Computed values

crystal & space group & functional & C_abs/V of a small sphere in water (400–700 nm) [μm²/μm³] & C_abs/V of a small sphere in water (700–1350 nm) [μm²/μm³] \\
\hline
Y2Au3Si & No. 69 & DFT (r2SCAN) & 27 & 5.8 \\
LaRhAl5 & P4/mmm & DFT (r2SCAN) & 15 & 5.8 \\
La2Au6Ga & No. 164 & DFT (r2SCAN) & 26 & 4.7 \\
ScTi2SnN & P4/mmm & DFT (r2SCAN) & 16 & 5.9 \\
V6SiP & No. 200 & DFT (r2SCAN) & 9.6 & 3.4 \\
Nb3Mo & No. 123 & DFT (r2SCAN) & 11 & 4.2 \\
YSc4Cu5 & No. 123 & DFT (r2SCAN) & 27 & 8.4 \\
Ti2NiPdCu2Ga2 & No. 115 & DFT (r2SCAN) & 12 & 5.3 \\
ordered SrAu2Sn1.5Ge0.5 & No. 115 & DFT (r2SCAN) & 22 & 5.8 \\
CaPdAg & Imma & DFT (r2SCAN) & 25 & 5.4 \\
Y8P3S4 & No. 12 & DFT (r2SCAN) & 27 & 11 \\
Hf2PdAl8 & P4/mmm & DFT (r2SCAN) & 13 & 5.1 \\
Y3Ru2Zn4 & C2/m & DFT (r2SCAN) & 17 & 4.8 \\
La6ZnSi2 & Immm & DFT (r2SCAN) & 19 & 4.9 \\
ordered La3AsSe1.5S0.5 & No. 12 & r²SCAN+rVV10 & 12 & 28 \\
Sc6GeS5 & C2/m & DFT (r2SCAN) & 21 & 22 \\
Ca2RhIr3Ge4 & No. 115 & DFT (r2SCAN) & 21 & 5.1 \\
Sc6RuIn2 & P-62m & DFT (r2SCAN) & 17 & 7.0 \\
Y2ZnBi4 & No. 115 & r²SCAN+rVV10 & 13 & 6.4 \\
Mg5Au6Zn & No. 71 & DFT (r2SCAN) & 7.2 & 2.4 \\
YPd2Au & No. 123 & DFT (r2SCAN) & 12 & 3.4 \\
Mg4Ru5P2 & No. 55 & DFT (r2SCAN) & 16 & 7.5 \\
ordered Hf0.2Zr0.8C & No. 139 & DFT (r2SCAN) & 16 & 6.5 \\
La2Mg4RhCu & Amm2 & DFT (r2SCAN) & 20 & 5.4 \\
rock-salt CeSb & - & r²SCAN+rVV10 & 12 & 4.0 \\
Sr2CuAg3Sn4 & No. 115 & DFT (r2SCAN) & 24 & 6.2 \\
Sr2Cu6As3 & No. 189 & DFT (r2SCAN) & 16 & 5.3 \\
FeAuAl2 & P4/mmm & DFT (r2SCAN) & 16 & 5.0 \\
Ca3Cu8Ga3 & No. 12 & DFT (r2SCAN) & 23 & 4.0 \\
ScHf2Pt9 & No. 123 & DFT (r2SCAN) & 6.8 & 2.2 \\
Ba2ZnSn & No. 225 & DFT (r2SCAN) & 26 & 6.2 \\
PtAuSn2 & No. 59 & DFT (r2SCAN) & 15 & 4.9 \\